HSE06 with spin-orbit coupling where it matters, at 300 K gives InAl3Sb4 [P-43m] an electron density-of-states effective mass (HSE06) of 0.32 mₑ.
HSE06 with spin-orbit coupling where it matters, at 300 K gives Ga2 O8 Si2 Sr1 [Pnma] (carriers: electrons) an electron density-of-states effective mass (HSE06) of 0.46 mₑ.
HSE06 with spin-orbit coupling where it matters, at 300 K predicts that spinel zinc indate [Fd-3m] has an electron density-of-states effective mass (HSE06) of 0.24 mₑ.
HSE06 with spin-orbit coupling where it matters, at 300 K predicts that CuAu-type In0.5Ga0.5As has an electron density-of-states effective mass (HSE06) of 0.04 mₑ.
HSE06 with spin-orbit coupling where it matters, at 300 K gives Ga4SnO8 [C2/m] an electron density-of-states effective mass (HSE06) of 0.29 mₑ.